| Compound | Space group | Case | Theory | Remark | Total magnetic moment per atom [Bohr magnetons per atom] |
|---|---|---|---|---|---|
| orthorhombic AgSnCrSe<sub>3</sub> | Cmcm, no. 63 | (010)-oriented surface, 7.2 Å film | HSE06 hybrid DFT | - | 0.50 |
| monoclinic MnFePt<sub>2</sub>Ni<sub>7</sub> | Cm, no. 8 | - | r2SCAN meta-GGA | - | 1.15 |
| orthorhombic V<sub>2</sub>FeCoPtNi<sub>3</sub> | Imm2, no. 44 | - | DFT (PBEsol) | - | 0.71 |
| rhombohedral Co<sub>3</sub>Cu | R-3m, no. 166 | (11-20)-oriented surface, 4.9 Å film | HISS | doubtful: the cells may be in different spin or electronic states, so their differences needn't come from the stated change | 1.45 |
| tetragonal Co<sub>4</sub>Ni<sub>5</sub> | I4/mmm, no. 139 | (001)-oriented surface, 3.5 Å film | HSE06 hybrid DFT | doubtful: the run may have ended in a false, metastable or unconverged electronic or spin state | 1.47 |
| monoclinic Fe<sub>2</sub>Ir<sub>3</sub>RhPt<sub>3</sub> | Cm, no. 8 | - | DFT (PBEsol) | not the ground state | 0.65 |
| hexagonal Fe<sub>2</sub>Co | P-6m2, no. 187 | (11-20)-oriented surface, 7.3 Å film | DFT (PBEsol) | doubtful: the cells may differ in a second way, such as a distortion that only some of them made, so their differences needn't come from the stated change | 1.40 |
| monoclinic TiAgIn | C2/m, no. 12 | (100)-oriented surface, 21.4 Å film | DFT (PBEsol) | - | 0.16 |
| rhombohedral Ag<sub>2</sub>RuBr<sub>6</sub> | R-3, no. 148 | - | BEEF-vdW | - | 0.22 |
| ScTiIr | - | (001)-oriented slab, about 8 Å thick (on the ordered crystal's own axes), with La for the outermost Sc | HSE06 hybrid DFT | - | 0.26 |
| rhombohedral SrRhF<sub>6</sub> | R-3m, no. 166 | (11-20)-oriented surface, 3.6 Å film | DFT (PBEsol) | - | 0.12 |
| rhombohedral Fe<sub>2</sub>CoNi | R3m, no. 160 | (11-20)-oriented surface, 3.7 Å film | r2SCAN+rVV10 | - | 2.21 |